[RPBE molecular dynamics] rearranged amorphous Si3N4 with NH2 and NH groups, one impact of a neutral 25 eV Ne atom, incident along the normal, aimed at a point 0.1 Å from the highest Si atom, on a line that passes 0.60 Å from H 0.7 Å above the top and 0.66 Å from N at the top, slab at 0 K (remark: not checked against measurements; one trajectory, not a mean; a learned potential made the glass): greatest depth of the Ne (below the host's highest atom, negative above it) = -0.01 Å, greatest recoil energy of any of the slab's atoms = 10.29 eV